Simulation summary

According to SCAN, NbTaAlLaO$_8$ [P2] (remark: doubtful: it includes the strain energy of another functional's geometry) has a LaAlTa$_2$O$_8$–LaAlNb$_2$O$_8$ mixing energy (P2 endmembers as reference) of -1.739 meV/atom.